Calculated properties

With MS-PBEl, we obtain for KGaS2 [I4/mcm] a hole mass (harmonic mean over directions) of 1.009 m_e. Calculations on TlCs4ICl4 [#87] with r2SCAN yield a hole mass (harmonic mean over directions) of 0.611 m_e, a highest zone-centre vibration of the computed cell of 131.4 cm⁻¹ and an energy of mixing from Cs4TlCl5 and Cs4TlI5 in the I4 structure of 11.97 meV/atom. With LDA, we obtain for RhPTe [#198] a hole mass (harmonic mean over directions) of 0.289 m_e. Calculations on CdMg3S3Se [#8] with r2SCAN+D3(BJ) yield a hole mass (harmonic mean over directions) of 0.669 m_e. Calculations on AgBiSeF2 [Cmcm] with r2SCAN yield a hole mass (harmonic mean over directions) of 0.508 m_e and a highest zone-centre vibration of the computed cell of 372.2 cm⁻¹. With MVS, we obtain for WMoHfO8 [#156] (remark: doubtful) a hole mass (harmonic mean over directions) of 4.784 m_e. Calculations on PbBaSe2 [#123] with PBEsol (remark: doubtful) yield a hole mass (harmonic mean over directions) of 0.175 m_e. With mTASK, we obtain for Ga4S4TeSe [#44] (remark: doubtful) a hole mass (harmonic mean over directions) of 2.765 m_e.